Crystal  Functional  Remark  Result
Ni₂B(211) on cubic ZnS(110)  r2SCAN+rVV10  this method failed a lab check: work of separation  ideal work of separation (W_sep) 1.57 J m⁻²
PdS(101) on CdTe(110)  r2SCAN+rVV10  -  ideal work of separation (W_sep) 1.05 J m⁻²; shortest film–substrate distance 2.53 Å; potential step due to the interface dipole 0.354 eV
AlB₂(0001) on AlN(101̄0)  r2SCAN+rVV10  this method failed a lab check: work of separation  ideal work of separation (W_sep) 2.19 J m⁻²
Mo(100) on BaNiF₆(101̄0)  r2SCAN+rVV10  this method failed a lab check: work of separation  ideal work of separation (W_sep) 3.12 J m⁻²
RbF(100) on Ca₂SnO₄(010)  r2SCAN+rVV10  -  ideal work of separation (W_sep) 0.703 J m⁻²; shortest film–substrate distance 2.31 Å; potential step due to the interface dipole -1.51 eV
NaF(100) on Hf₂N₂S(0001)  r2SCAN+rVV10  -  ideal work of separation (W_sep) 0.662 J m⁻²; shortest film–substrate distance 2.21 Å; potential step due to the interface dipole -2.45 eV
Rh(001)/LiF(110) interface  r2SCAN+rVV10  this method failed a lab check: a work of adhesion's change between two substrates  separation work 0.720 J m⁻²; adhesion energy W_ad (capped at twice the metal's surface energy) 0.719 J m⁻²; equilibrium contact angle 140 °
NaF(100) on K₂PtCl₆(100), coincidence cell 2  r2SCAN+rVV10  -  ideal work of separation (W_sep) 0.201 J m⁻²; shortest film–substrate distance 2.72 Å; potential step due to the interface dipole -0.702 eV
BeO(101̄0) on LiI(100)  r2SCAN+rVV10  -  ideal work of separation (W_sep) 0.653 J m⁻²; shortest film–substrate distance 2.05 Å; potential step due to the interface dipole -0.470 eV
AuSn₄(010) on NaBr(100)  r2SCAN+rVV10  this method failed a lab check: work of separation  ideal work of separation (W_sep) 0.273 J m⁻²
Mg₂SiO₄(100) on Ca₄As₂O(001)  r2SCAN+rVV10  -  ideal work of separation (W_sep) 1.47 J m⁻²; shortest film–substrate distance 2.32 Å; potential step due to the interface dipole -1.41 eV
In₂O₃(110) on Dy₂O₃(110)  r2SCAN+rVV10  -  ideal work of separation (W_sep) 3.01 J m⁻²; shortest film–substrate distance 2.14 Å; potential step due to the interface dipole 1.56 eV
BaAg₅(101̄0) on AlN(101̄0), coincidence cell 2  r2SCAN+rVV10  this method failed a lab check: work of separation  ideal work of separation (W_sep) 1.39 J m⁻²
Fm-3m SrF2(111) on P-3m1 La2O2S(0001)  r2SCAN+rVV10  -  ideal work of separation (W_sep) 1.34 J m⁻²; shortest film–substrate distance 2.46 Å; potential step due to the interface dipole 0.209 eV
P42/mnm CrO2(100) on Pmmn CuTe(001)  r2SCAN+rVV10  -  ideal work of separation (W_sep) 0.371 J m⁻²; shortest film–substrate distance 3.07 Å; Φ(CrO₂) − Φ(CuTe) 1.88 eV
NaF(100) on zinc-blende BN(100)  r2SCAN+rVV10  -  ideal work of separation (W_sep) 0.674 J m⁻²; shortest film–substrate distance 1.50 Å; potential step due to the interface dipole -2.62 eV